4H-SiC, Sb_C, 4H polytype, hexagonal (h) C site, neutral, 1 unpaired electron, 1e20 defects/cm³, averaged over directions by r2SCAN + T-matrix and Boltzmann transport (remark: this method missed its lab check; leaves out scattering by the defect's spin or reorientation) => κL (300 K, defect mass perturbation only) 156 W m-1 K-1, lattice thermal conductivity at room temperature with defect scattering from force-constant changes only 275 W m-1 K-1